DFT results

At the PW91 level, neutral V_Ta (site 2 of 2) in orthorhombic Mo1 P4 Ta2 W1 (No. 38) (24 atoms per supercell, pure elements as reference) (remark: doubtful: it includes the strain energy of another functional's geometry) shows a formation energy E_f of 3.08 eV.
According to PBE, monoclinic Bi2 Sb2 Se3 Te3 (No. 8) has a V/N of 33.3 A^3/atom.